First-principles data

MACE-MPA-0 (machine-learned potential) run on Co2CaGeP (I4mm) (remark: without LO-TO splitting) finished: highest phonon wavenumber at q = 0 (without LO–TO splitting) = 329 cm^-1
MACE-MPA-0 (machine-learned potential) run on Ba4GeP (P4/mmm), +5.4% shear strain between [110] and [001] (remark: without LO-TO splitting) finished: highest phonon wavenumber at q = 0 (without LO–TO splitting) = 154 cm^-1
MACE-MPA-0 (machine-learned potential) run on TaNb3AsBi3 (Pmm2), -2.4% axial strain in the [010] direction (remark: without LO-TO splitting) finished: highest phonon wavenumber at q = 0 (without LO–TO splitting) = 205 cm^-1
DFT-PBEsol run on In2Cu4TiZr (P4/mmm) (remark: without LO-TO splitting) finished: highest phonon wavenumber at q = 0 (without LO–TO splitting) = 237 cm^-1
PET-OMat-S (machine-learned potential) run on AlRu2Si (Fm-3m) (remark: without LO-TO splitting) finished: highest phonon wavenumber at q = 0 (without LO–TO splitting) = 340 cm^-1
PET-OMat-S (machine-learned potential) run on L12 Ru3Nb (Pm-3m) (remark: without LO-TO splitting) finished: highest phonon wavenumber at q = 0 (without LO–TO splitting) = 194 cm^-1
SevenNet-0 (machine-learned potential) run on AlIn3P3As (R3m) (remark: without LO-TO splitting) finished: highest phonon wavenumber at q = 0 (without LO–TO splitting) = 392 cm^-1
DFT-PBEsol run on NbPdGa (I4mm) (remark: without LO-TO splitting) finished: highest phonon wavenumber at q = 0 (without LO–TO splitting) = 245 cm^-1